Simulation summary

## NbO$_{32}$Pd$_{23}$Sr$_{8}$ [Imm2], (010) face
r2SCAN results
γ$_{surf}$: 1.54 J m⁻²

## MgNaO$_{6}$WY [Pc], (011) face
r2SCAN results
γ$_{surf}$: 1.38 J m⁻²

## clinopyroxene CaGe$_{2}$NiO$_{6}$, (010) face
r2SCAN results
γ$_{surf}$: 0.94 J m⁻²

## Nb$_{5}$Se$_{2}$ [I4/mmm], (001) face
r2SCAN+rVV10 results
γ$_{surf}$: 0.26 J m⁻²